First-principles data

compound	symmetry	theory	shear modulus G [GPa]	Young's modulus [GPa]
BaNiO3	Pm-3m	r²SCAN	70	180
Hf3MnIr2	Cmmm	r²SCAN	95	248
Sr6Fe(CN2)2N3	P21212	r²SCAN	29	75
TaMo7	Im-3m	r²SCAN	119	311
YRh2Si	P63/mmc	r²SCAN	78	202
EuRuB4	Pbam	r²SCAN	179	416
Ti2AlSi3	Amm2	GGA-PBEsol	108	255
AuGeTe	Pmn21	r²SCAN+D4	14	38
KBiO2	C2/c	r²SCAN	19	49
Pd3Te2Se6	R-3	r²SCAN	17	47
Sr3ZnGa	Cmcm	r²SCAN+rVV10	17	40
Lu2AsTe	R-3m	r²SCAN	50	123
Ca2Cu3O5	Cmmm	r²SCAN+U	51	135
Cu2ZnSnTe2Se2	C2	r²SCAN+rVV10	25	66
As2Te2S	R-3m	r²SCAN+D4	22	54
Hf7B6CN2	Cmmm	r²SCAN	188	449
In3AsS3	R3m	r²SCAN+rVV10	8	22
Sn2SeS	Pmc21	r²SCAN+rVV10	21	51
Hf2ZrN4	Cmcm	r²SCAN	139	351
Lu2C	R-3m	r²SCAN	43	110
Zr4TlC2	Cmcm	r²SCAN	90.9	228
TiV2O4	Cmmm	r²SCAN+rVV10	85	212
orthorhombic antiperovskite Ba3SiO	-	r²SCAN	22	56
Cd2TeS	P3m1	r²SCAN+rVV10	14	38